crystal & space group & case & theory & ΔE$_f$ [eV] \\
\hline
Y$_3$SeS$_2$ & P$\bar{3}$m1 & neutral Se vacancy, 24 atoms per supercell, pure elements as reference & MACE-MPA-0 (machine-learned potential) & 3.6 \\